- ferroelectric orthorhombic hafnia, aluminum-on-hafnium substitution neighboring a fluorine-on-oxygen substitution (Al_{Hf}–F_{O}), charge -1, spin 1/2, on the O site with 3 Hf at a mean 2.10 Å, about C1 symmetry, nucleus: O with 4 Hf at 2.10 to 2.27 Å, 2.27 Å from the atom with the most spin: r²SCAN on HSE06 geometries (remark: this charge is never the stable one; the electron may be partly the host's own; in a test radical the isotropic part was over 25% off the all-electron value) isotropic ¹⁷O hyperfine coupling a -19.8 MHz, axial ¹⁷O hyperfine coupling b (A∥ = a + 2b) -6.97 MHz